Calculated properties

r2SCAN+rVV10 gives the reaction Al-N + HBr → Al-Br + H-N of one molecule with one Al-N bond in amorphous AlN network (at one 1.86 Å bond picked for a low transition state, with the attacked Al bonded to 4 N, and the leaving N to 4 Al at angles of 86°, 107° and 162° to the bond, before the molecule comes) (remark: a learned potential made the glass) a Bader charge of the attacked Al of 2.39 e and a Bader charge of the leaving N of -2.41 e.
r2SCAN+rVV10 predicts that the reaction Al-O + H2S → Al-SH + H-O of one molecule with one Al-O bond in amorphous Al2O3 network (TS, one site selected for low E_TS: d(Al–O) = 1.77 Å, CN(attacked Al) = 4 O, CN(leaving O) = 3 Al, angles to the bond 91° and 138°) (remark: a learned potential made the glass; other bonds change too; the attacked bond doesn't fully break) has a Bader charge of the attacked Al of 2.49 e, a Bader charge of the leaving O of -1.56 e, a Bader charge of the molecule's S of -0.55 e and a Bader charge of the transferred H of 0.42 e.
r2SCAN+rVV10 gives the reaction Al-O + H2O → Al-OH + H-O of one molecule with one Al-O bond in amorphous Zr2Al2O7 (at one 1.81 Å bond picked for a low transition state, with the attacked Al bonded to 5 O, and the leaving O to 1 Al and 2 Zr at angles of 101° and 125° to the bond, with the molecule beside it, before it reacts) (remark: a learned potential made the glass; other bonds change too) a Bader charge of the attacked Al of 2.52 e, a Bader charge of the leaving O of -1.40 e, a Bader charge of the molecule's O of -1.44 e and a Bader charge of the transferred H of 0.69 e.
r2SCAN+rVV10 predicts that the reaction Al-O + NH3 → Al-NH2 + H-O of one molecule with one Al-O bond in amorphous HfAl2O5 network (at one 1.79 Å bond picked as typical, with the attacked Al bonded to 4 O, and the leaving O to 1 Al and 2 Hf at angles of 120° and 128° to the bond, at the transition state) (remark: a learned potential made the glass; other bonds change too; the attacked bond doesn't fully break; a higher saddle may lie on the way) has a Bader charge of the attacked Al of 2.50 e, a Bader charge of the leaving O of -1.39 e, a Bader charge of the molecule's N of -1.53 e and a Bader charge of the transferred H of 0.60 e.